Computed values

Within AM05, W (Im-3m) is found to have a density of states within about 0.2 eV of the Fermi level of 0.442 states/eV per atom, a mean Fermi velocity of 8.300 10⁵ m/s, a shear modulus (Hill average) of 160.5 GPa, a Young's modulus (Hill average) of 415.5 GPa, an elastic constant C11 of 564.4 GPa and an elastic constant C12 of 223.3 GPa. As measured, W (Im-3m) has a shear modulus of 150 GPa (soft), a Young's modulus of 400 GPa (wire), a C11 of 523.3 GPa (single crystal, 298 K) and a C12 of 198 GPa (bcc, single crystal, 298 K).

Within r²SCAN+rVV10, Pt2Ti2GeSi3 (Pm) is found to have a density of states within about 0.2 eV of the Fermi level of 0.563 states/eV per atom.

Within DFT-PBE, hexagonal YPdAl (P-62m) (-1% biaxial strain in the (11-20) plane) is found to have a density of states within about 0.2 eV of the Fermi level of 0.721 states/eV per atom, an energy relative to the unstrained cell of 1.672 meV/atom and a mean in-plane stress, positive in tension of -1.297 GPa.

Within revTPSS, CdHg5Sb4 (P-42m) (remark: doubtful) is found to have a density of states within about 0.2 eV of the Fermi level of 0.382 states/eV per atom.

Ge5C3 (P3m1) (under an applied pressure of 12 GPa) was studied in DFT (LDA), where its density of states within about 0.2 eV of the Fermi level equals 0.244 states/eV per atom.

Within rev-vdW-DF2, CuSe (F-43m) is found to have a density of states within about 0.2 eV of the Fermi level of 0.822 states/eV per atom, a mean Fermi velocity of 5.222 10⁵ m/s and an energy relative to the P63/mmc structure of -0.29 meV/atom.

Within DFT-PBE, CoPt2NiSi4 (Pm) is found to have a density of states within about 0.2 eV of the Fermi level of 0.270 states/eV per atom.

Within optB88-vdW, PtHgSi (F-43m) is found to have a density of states within about 0.2 eV of the Fermi level of 0.462 states/eV per atom and a mean Fermi velocity of 8.378 10⁵ m/s.

Within DFT-r2SCAN, TiVO4 (I-4m2) is found to have a density of states within about 0.2 eV of the Fermi level of 0.507 states/eV per atom, a spin polarisation near the Fermi level of 99.90 % and a largest spin moment on one atom of 1.036 μB.

Within DFT (LDA), VReSe4 (P-6m2) (with the lattice vectors of WReSe4) is found to have a density of states within about 0.2 eV of the Fermi level of 0.946 states/eV per atom and a largest spin moment on one atom of 0.000 μB.

Within DFT-PBEsol, InNbS4 (R-3m) (under an applied pressure of 20 GPa) (remark: doubtful) is found to have a density of states within about 0.2 eV of the Fermi level of 0.340 states/eV per atom.

Within DFT-PBE, Pd (Fm-3m) is found to have a density of states within about 0.2 eV of the Fermi level of 2.249 states/eV per atom, a mean Fermi velocity of 2.744 10⁵ m/s, a shear modulus (Hill average) of 43.39 GPa, a Young's modulus (Hill average) of 119.9 GPa, an elastic constant C11 of 200.9 GPa and an elastic constant C12 of 152.1 GPa. Experiment gives Pd (Fm-3m) a shear modulus of 44.1 GPa (polycrystal, 293 K), a Young's modulus of 117 GPa (99.5% purity), a C11 of 226.2 GPa (280 K) and a C12 of 176 GPa (fcc, 298 K).

MoVC2 (Pmma) (biaxially strained by +1.5% in the (010) plane) was studied in DFT-r2SCAN, where its density of states within about 0.2 eV of the Fermi level equals 0.599 states/eV per atom.

Within DFT-r2SCAN, AlS (I4/mcm) (under an applied pressure of 2 GPa) (remark: doubtful) is found to have a density of states within about 0.2 eV of the Fermi level of 0.059 states/eV per atom.

NbGe3 (Pm-3n) was studied in DFT-PBE, where its density of states within about 0.2 eV of the Fermi level equals 1.108 states/eV per atom.

Within DFT-PBEsol, Nb3Al5 (Pmmm) is found to have a density of states within about 0.2 eV of the Fermi level of 0.521 states/eV per atom.

Within rVV10, omega-phase Ti is found to have a density of states within about 0.2 eV of the Fermi level of 1.040 states/eV per atom and a mean Fermi velocity of 2.118 10⁵ m/s.

NiCoPt2 (Cmmm) (biaxially strained by -1% in the (010) plane) was studied in DFT-PBEsol, where its density of states within about 0.2 eV of the Fermi level equals 1.246 states/eV per atom, its mean Fermi velocity equals 3.061 10⁵ m/s, its spin polarisation near the Fermi level equals -58.55 %, its largest spin moment on one atom equals 1.834 μB, its energy relative to the unstrained cell equals 2.969 meV/atom and its mean in-plane stress, positive in tension equals -3.659 GPa.

Within DFT-PBE, CaAg4Sb2 (R-3m) (with the lattice vectors of CaAg4Bi2) is found to have a density of states within about 0.2 eV of the Fermi level of 0.130 states/eV per atom.

W4MoCAs4 (P3m1) (biaxially strained by -1.5% in the (11-20) plane) was studied in DFT-r2SCAN, where its density of states within about 0.2 eV of the Fermi level equals 0.366 states/eV per atom, its energy relative to the unstrained cell equals 10.14 meV/atom and its mean in-plane stress, positive in tension equals -7.343 GPa.

TiWRh2 (P4/mmm) was studied in revPBE, where its density of states within about 0.2 eV of the Fermi level equals 0.881 states/eV per atom and its mean Fermi velocity equals 4.122 10⁵ m/s.

Within RPBE, CaAu2Si2 (I4/mmm) (with the lattice vectors of LaAu2Si2) is found to have a density of states within about 0.2 eV of the Fermi level of 0.283 states/eV per atom.

Within LDA (VWN), SnHgSeTe (Pmm2) (+4.5% strain applied along the [010] axis) is found to have a density of states within about 0.2 eV of the Fermi level of 0.235 states/eV per atom and a mean Fermi velocity of 6.301 10⁵ m/s.

Ag3Cu3Al2 (Pm) was studied in WC, where its density of states within about 0.2 eV of the Fermi level equals 0.266 states/eV per atom.